ωB97M-V/SMD//B3LYP-D4 gives TS1 for Si–O bond cleavage in Si(OH)₃-OSiH₃ (SiO₂ cluster model) by aqueous HF₂⁻ (4 further explicit waters, etchant at 1 mol/L, associative path; at this point: Si-F forms and H transfer) a Si-O Wiberg bond order (bond to the leaving group) of 0.63, an intrinsic atomic orbital charge on the central Si of 1.90 e, an intrinsic atomic orbital charge on the leaving O of -1.04 e and a Si-F Wiberg bond order (forming bond) of 0.23. ωB97M-V/SMD//B3LYP-D4 predicts that the first intermediate in the aqueous cleavage of the Si-O bond of SiF3-OSiF3 (a cluster model of SiO2) by F⁻ (3 further explicit waters, etchant at 1 mol/L, associative path; at this point: adduct) has a Si-O Wiberg bond order (bond to the leaving group) of 0.63, an intrinsic atomic orbital charge on the central Si of 2.07 e and an intrinsic atomic orbital charge on the leaving O of -1.02 e. ωB97M-V/SMD//B3LYP-D4 predicts that the intermediate in the aqueous cleavage of the Si-O bond of SiH3-OSiH3 (a cluster model of hydrogen silsesquioxane) by OH⁻ (3 further explicit waters, etchant at 1 mol/L, associative path; at this point: adduct) has a Si-O Wiberg bond order (bond to the leaving group) of 0.44, an intrinsic atomic orbital charge on the central Si of 1.00 e and an intrinsic atomic orbital charge on the leaving O of -1.03 e. ωB97M-V/SMD//B3LYP-D4 predicts that the fourth transition state in the aqueous cleavage of the Si-O bond of Si(OH)2-O in the ring Si(OH)2O(Si(OH)2O)3 (a cluster model of SiO2) by water (3 further explicit waters, in pure water, associative path; at this point: Si-O breaks) has a Si-O Wiberg bond order (bond to the leaving group) of 0.23, an intrinsic atomic orbital charge on the central Si of 1.91 e and an intrinsic atomic orbital charge on the leaving O of -0.86 e. ωB97M-V/SMD//B3LYP-D4 gives the intermediate in the aqueous cleavage of the Si-O bond of Si(OSiH3)(OH)2-OSiH3 (a cluster model of SiO2) by water (helped by NH3) (3 further explicit waters, etchant at 1 mol/L, associative path; at this point: adduct) a Si-O Wiberg bond order (bond to the leaving group) of 0.50, an intrinsic atomic orbital charge on the central Si of 1.85 e and an intrinsic atomic orbital charge on the leaving O of -1.02 e. ωB97M-V/SMD//B3LYP-D4 predicts that the first transition state in the aqueous cleavage of the Si-O bond of Si(CH3)(OH)2-OSiH3 (a cluster model of a low-k organosilicate) by OH⁻ with N(CH3)4⁺ (3 further explicit waters, etchant at 1 mol/L, its parts already together, associative path; at this point: Si-O forms) has a Si-O Wiberg bond order (bond to the leaving group) of 0.62, an intrinsic atomic orbital charge on the central Si of 1.78 e, an intrinsic atomic orbital charge on the leaving O of -1.03 e and a Si-O Wiberg bond order (forming bond) of 0.23. ωB97M-V/SMD//B3LYP-D4 gives the first intermediate in the aqueous cleavage of the Si-O bond of Si(OSiH3)(CH3)2-OSiH3 (a cluster model of a low-k organosilicate) by water (3 further explicit waters, in pure water, associative path; at this point: adduct) a Si-O Wiberg bond order (bond to the leaving group) of 0.50, an intrinsic atomic orbital charge on the central Si of 1.67 e and an intrinsic atomic orbital charge on the leaving O of -1.01 e. ωB97M-V/SMD//B3LYP-D4 gives the intermediate in the aqueous cleavage of the Si-O bond of Si(OSiH3)3-OH (a cluster model of SiO2) by acid hydrolysis with H3O⁺ (3 further explicit waters, etchant at 1 mol/L, associative path; at this point: adduct) a Si-O Wiberg bond order (bond to the leaving group) of 0.46, an intrinsic atomic orbital charge on the central Si of 1.90 e and an intrinsic atomic orbital charge on the leaving O of -0.71 e.